Simulation summary

formula  symmetry  theory  remark  energy of mixing from Zn2Ga3Al3 and Zn2Ga3In3 in the Immm structure [meV/atom]
Zn2Ga3AlIn2  C2/m  vdW-DF2  doubtful: it includes the strain energy of another functional's geometry  41.07